{"formula": "gaseous ReS", "case": "name: rhenium monosulfide", "xc": "binary-encounter-Bethe (BEB) theory on Hartree-Fock orbitals with an ωB97M-V threshold", "remark": "not checked against measurements; Hartree-Fock's electronic state may differ from DFT's; a ground state's spin is unsure", "total electron ionization cross section at 70 eV [Å²]": 9.79, "total electron ionization cross section at 100 eV [Å²]": 9.13, "total electron ionization cross section at 200 eV [Å²]": 6.89, "total electron ionization cross section at 500 eV [Å²]": 3.92, "total electron ionization cross section at 1000 eV [Å²]": 2.35}
{"formula": "gaseous AsEt", "case": "name: ethylarsenic", "xc": "binary-encounter-Bethe (BEB) theory on Hartree-Fock orbitals with an ωB97M-V threshold", "remark": "not checked against measurements", "total electron ionization cross section at 70 eV [Å²]": 9.86, "total electron ionization cross section at 100 eV [Å²]": 9.27, "total electron ionization cross section at 200 eV [Å²]": 7.00, "total electron ionization cross section at 500 eV [Å²]": 3.95, "total electron ionization cross section at 1000 eV [Å²]": 2.36}